Computed values

Ca$_2$NiAl$_4$Sn$_2$ (I4/mmm) by DFT (r2SCAN) -> Ca-site V$_{zz}$ 1.14 ×10²¹ V/m², (V$_{xx}$ − V$_{yy}$)/V$_{zz}$ at the Ca site 0.00, magnitude of the Ca quadrupole coupling constant 1.12 MHz, highest zero-field quadrupole resonance frequency of the Ca nuclei 0.240 MHz, Ni-site V$_{zz}$ -1.50 ×10²¹ V/m², (V$_{xx}$ − V$_{yy}$)/V$_{zz}$ at the Ni site 0.00
Ti4MnCo5 (P4/mmm) by DFT (r2SCAN) -> mean Bader charge on titanium atoms 1.33 e, mean Bader charge on manganese atoms 0.42 e, mean Bader charge on cobalt atoms -1.15 e